Si (Fd$\bar{3}$m), in shear on (110) along [001], other stresses relaxed by DFT (r2SCAN) (remark: this method missed its lab check) → theoretical shear strength at the first true-stress peak 19.2 GPa, theoretical shear strength normalised by the shear modulus 0.233
AlN (aluminum nitride) (P6$_3$mc), wurtzite structure, in shear on (10-11) along [-12-10], other stresses relaxed by RPBE (remark: the same calculation in r2SCAN missed its lab check) → theoretical shear strength at the first true-stress peak 20.9 GPa
Ge (Fd$\bar{3}$m), ordered alloy with Sn substituting for 1 of 2 Ge atoms, neutral GeSn cell of symmetry F-43m, in shear on (111) along [11-2], other stresses relaxed by DFT (r2SCAN) (remark: not checked against measurements; earlier instabilities weren't tested) → theoretical shear strength at the first true-stress peak 3.98 GPa, shear strain (engineering) at peak stress 24.5 %, relative change in ideal shear strength τ$_{max}$ vs. the pure host -35.8 %
GaAs (gallium arsenide) (F$\bar{4}$3m), under a constant hydrostatic tension of 2 GPa, in shear on (111) along [11-2], other stresses relaxed, stress and strain counted from the hydrostatic state by HSE06 on r²SCAN geometries (remark: not checked against measurements; a rough estimate, from a coarse k-mesh; another distortion may set in much earlier) → theoretical shear strength estimated at the r2SCAN peak-stress strain 6.71 GPa